Simulation summary

With DFT (PBE), we obtain for HfTa5N6 (P-31m) a formation energy of -1.00 eV per atom.